Simulation summary

## MnV2O6 (space group C2/m)
r2SCAN+U results
average atomic basin volume of manganese from Bader analysis: 9.9 Å^3
average atomic basin volume of vanadium from Bader analysis: 7.2 Å^3
average atomic basin volume of oxygen from Bader analysis: 15.3 Å^3